Calculated properties

HSE06 gives Ti on In's site next to Zn on In's site in bixbyite In2O3 (space group Ia-3) (charge +1, spin 1/2, on the In site with 6 O at a mean 2.19 Å and the In site with 6 O at a mean 2.19 Å, about C1 symmetry, nucleus: In with 6 O at 2.12 to 2.26 Å, 2.26 Å from the atom with the most spin) (remark: a lower, rearranged state exists; the isotropic part lacks core polarization) a principal ¹¹⁵In hyperfine value (smallest in size) of -53.8 MHz, a principal ¹¹⁵In hyperfine value (middle in size) of -55.9 MHz and a principal ¹¹⁵In hyperfine value (largest in size) of -61.6 MHz.